First-principles data

r2SCAN+rVV10 predicts that fcc cobalt(110) on a magnesium oxide (100) substrate, lattice match 2 (remark: this method failed a lab check: work of separation) has a work of separation of 0.885 J/m².

r²SCAN predicts that yttrium on gallium phosphide (100) has an interface energy of -3.40 J/m².

r²SCAN predicts that Ga$_{2}$Zn$_{3}$V$_{8}$TiC$_{4}$ [P-6m2] has a computed band gap of 0.00 eV.

r2SCAN+rVV10 predicts that tantalum nitride (10-10) (P-6m2) on a LaPd$_{3}$(100) substrate has a work of separation of 2.37 J/m², a shortest distance across of 2.08 Å and a contact potential of 0.548 eV.

r2SCAN+rVV10 predicts that Pna21 MgSiN2(100) on Pmc21 AlGaN2(010) [wurtzite (10-10)] has a work of separation of 4.15 J/m², a shortest distance across of 1.80 Å and an interface dipole of -0.728 eV.

r2SCAN+rVV10 predicts that rhodium(001) on rutile-structured magnesium fluoride (101) has a spacing of 2.16 Å.

r2SCAN+rVV10 predicts that titanium(0001) on a lithium sulfide (111) substrate has a shortest distance across of 2.63 Å and an interface dipole of 2.99 eV.

r2SCAN+rVV10 predicts that gold(100) on a monoclinic gallium oxide (100) substrate has a shortest distance across of 2.69 Å and an interface dipole of 0.728 eV.

HSE06 + spin-orbit coupling predicts that In0.625Ga0.375As0.5625P0.4375/In0.5Al0.5As0.375P0.625 on In0.5Al0.5As0.375P0.625(001) has a hole barrier from the first layer into the second of 0.420 eV and a computed first layer's gap of 1.04 eV.

r²SCAN predicts that the (310) surface of SiO2 [Pn-3m] (remark: may be polar) has a surface energy of 3.60 J/m2. In the lab, SiO2 (phase not stated) shows a mean surface energy of 0.307 J/m² (silica).

r2SCAN+rVV10 predicts that niobium(100) on a zirconium nitride (100) substrate has a work of separation of 4.57 J/m², a shortest distance across of 2.19 Å and a contact potential of 1.63 eV.

r2SCAN+rVV10 gives PdCoO$_{2}$(01-12) on a rhombohedral copper aluminum oxide (01-12) substrate a shortest distance across of 1.87 Å and an interface dipole of 0.606 eV.

r2SCAN+rVV10 with HSE06 band edges predicts that a zinc phosphide (101)/aluminum fluoride (0001) stack has a valence offset (film less substrate) of 8.49 eV and a conduction offset (film less substrate) of -1.08 eV.

r2SCAN+rVV10 gives Pbcn W2C(101) on F-43m BAs(111)A, fit 3 a shortest distance across of 2.23 Å and an interface dipole of 0.164 eV.

r²SCAN gives ZnNa$_{2}$SiS$_{4}$ [I-4] a formation energy of -1.12 eV/atom.

r2SCAN+rVV10 gives Fm-3m KF(100) on I-4 ZnGa2S4(100) a work of separation of 0.159 J/m², a shortest distance across of 3.29 Å and an interface dipole of -0.119 eV.

r2SCAN+rVV10 predicts that cesium fluoride (100) on a barium magnesium niobate (01-11) substrate has a work of separation of 1.61 J/m², a shortest distance across of 2.02 Å and an interface dipole of -2.30 eV.

r2SCAN+rVV10 with HSE06 band edges predicts that I41/amd TiO2(101) on P2/c GdTaO4(001), fit 3 (remark: 4f levels left out) has a valence offset (film less substrate) of 0.248 eV and a conduction offset (film less substrate) of -1.76 eV.

r2SCAN+rVV10 with HSE06 band edges gives Fm-3m Ag(111) on P21/c La2Si2O7(001) (remark: this method failed a lab check: a barrier's change between two metals on one substrate) an electron barrier of 3.09 eV and a hole barrier of 3.86 eV.

r2SCAN+rVV10 with HSE06 band edges predicts that P42/mnm SnO2(100) on C2/c SrGa4O7(001), fit 2 has a valence offset (film less substrate) of -0.228 eV and a conduction offset (film less substrate) of -1.75 eV.

r2SCAN+rVV10 gives hexagonal lanthanum(0001) on a barium fluoride (111) substrate (remark: this method failed a lab check: work of separation) a work of separation of 0.524 J/m².

r²SCAN gives niobium on gallium phosphide (110) an interface energy of -0.252 J/m².

r2SCAN+rVV10 with HSE06 band edges predicts that a sodium chloride (110)/calcium orthostannate (101) stack has a valence offset (film less substrate) of -1.25 eV and a conduction offset (film less substrate) of 0.964 eV.

r2SCAN+rVV10 gives titanium(0001) on a cubic copper(I) iodide (111)A substrate, lattice match 2 (remark: this method failed a lab check: work of separation) a work of separation of 1.92 J/m².